DFT results

FeNiB (Fmmm) / PBEsol / total magnetic moment per atom: 0.56 Bohr magnetons per atom
AlFe<sub>2</sub>W(110) surface (No. 225), 6.2 Å thin film / PBE (remark: not the ground state) / total magnetic moment per atom: 0.01 Bohr magnetons per atom